Computed values

[r2SCAN] Zr8YSrC3N7 (No. 10), (113)-oriented surface: ΔE_ads of undissociated NH3 at the r²SCAN level = -0.82 eV
[r2SCAN] La11Se8S8 (No. 81), (001)-oriented surface: ΔE_ads of undissociated NH3 at the r²SCAN level = -0.90 eV
[r2SCAN] Zr3P2S2 (No. 65), (201)-oriented surface: ΔE_ads of undissociated NH3 at the r²SCAN level = -1.05 eV
[r2SCAN] TiScC2 (No. 166), (10-14)-oriented surface: ΔE_ads of undissociated NH3 at the r²SCAN level = -0.81 eV